Calculated properties

Cd2BeO3 [Cmc21], at 300 K by r²SCAN => median mean free path of heat carriers 74 nm, median group velocity of heat-carrying phonons 2.4 km/s, median relaxation time of heat-carrying phonons 22 ps